Simulation summary

| Formula | Symmetry | Case | Method | V/N [A^3/atom] |
|---|---|---|---|---|
| BaLaSe₂F | P4/nmm | - | r2SCAN meta-GGA | 29 |
| BaSr₂Ti₃O₉ | P4/mmm | biaxially strained by +2% in the (100) plane | DFT (PBEsol) | 12 |
| Pd₃InSn₂ | P6̄m2 | - | DFT (PBEsol) | 20 |
| ordered SrRhGe₀.₅Si₀.₅ | P4mm | biaxially strained by -1% in the (001) plane | vdW-DF3-opt1 | 23 |
| Y3Si7 | Cmmm | - | DFT (PBEsol) | 18 |
| PbGeO₄ | Cmmm | - | DFT (PBEsol) | 12 |
| CaCdPH | P6₃mc | - | DFT (PBEsol) | 18 |
| Mn₂Al | I4/mmm | biaxially strained by +0.5% in the (110) plane | r2SCAN meta-GGA | 11 |